| Formula | Space group | System | Functional | Result |
|---|---|---|---|---|
| Sc2HfZr3Zn6 | No. 107 | biaxially strained by +2% in the (001) plane, cell otherwise fixed | r²SCAN | average DOS within approximately ±0.4 eV of the Fermi level 0.666 states/eV per atom; elastic strain energy 9.366 meV per atom; direction-averaged in-plane stress σip (positive for tension) 3.936 GPa |
| W2Mo2CrN5 | No. 156 | - | optB88-vdW | average DOS within approximately ±0.4 eV of the Fermi level 0.654 states/eV per atom |
| Sn3Bi2Se3Te3 | No. 12 | - | EV93 | average DOS within approximately ±0.4 eV of the Fermi level 0.285 states/eV per atom |
| MnFe2Sn | No. 123 | - | optB86b-vdW | average DOS within approximately ±0.4 eV of the Fermi level 1.022 states/eV per atom; DOS spin polarization near EF -1.04 %; maximum atom-resolved spin moment 2.748 Bohr magnetons |
| Ta6Pd7 | No. 166 | - | LDA | average DOS within approximately ±0.4 eV of the Fermi level 0.958 states/eV per atom |
| La3Cu4In4 | No. 217 | - | OFR2 | average DOS within approximately ±0.4 eV of the Fermi level 0.511 states/eV per atom |
| Zr2WTi2C5 | No. 166 | R-3m site ordering, fraction of unlike pairs = 0% | r²SCAN | average DOS within approximately ±0.4 eV of the Fermi level 0.223 states/eV per atom |
| W2Ti2STe7 | No. 156 | - | rev-vdW-DF2 | average DOS within approximately ±0.4 eV of the Fermi level 0.493 states/eV per atom |
| LaSc3Co4Ge2Si2 | No. 107 | biaxially strained by -1% in the (001) plane | r²SCAN | average DOS within approximately ±0.4 eV of the Fermi level 0.613 states/eV per atom; elastic strain energy 1.570 meV per atom; direction-averaged in-plane stress σip (positive for tension) -1.804 GPa |
| FeCo3Ni3 | No. 176 | biaxially strained by -2.4% in the (0001) plane | HSE | average DOS within approximately ±0.4 eV of the Fermi level 0.327 states/eV per atom; DOS spin polarization near EF -37.07 %; maximum atom-resolved spin moment 3.194 Bohr magnetons |
| CaGaAl | No. 194 | using the CaGaSn cell parameters | GGA-PBEsol | average DOS within approximately ±0.4 eV of the Fermi level 0.498 states/eV per atom |
| Zr2Pt2Se5Te3 | No. 156 | biaxially strained by -2.4% in the (0001) plane | r2SCAN+D3(BJ) | average DOS within approximately ±0.4 eV of the Fermi level 0.257 states/eV per atom; elastic strain energy 13.36 meV per atom; direction-averaged in-plane stress σip (positive for tension) -3.632 GPa |